First-principles data

formula & space group & functional & bulk modulus [GPa] \\
\hline
LiLaZn12 & Fm-3c & r2SCAN meta-GGA & 89 \\
MoPO4 & No. 63 & r²SCAN+U & 117 \\
CoV & #221 & r2SCAN meta-GGA & 210 \\
Al$_2$Ti$_3$O & #213 & r2SCAN meta-GGA & 158 \\
Na7Ca2Pd & P4/nmm & r2SCAN meta-GGA & 12 \\
Ru$_3$Y$_2$Ge & #166 & r2SCAN meta-GGA & 148 \\
ordered SnTe$_{0.2}$S$_{0.8}$ & #62 & r2SCAN meta-GGA & 22 \\
Ni6Si2B & P-62m & r2SCAN meta-GGA & 235 \\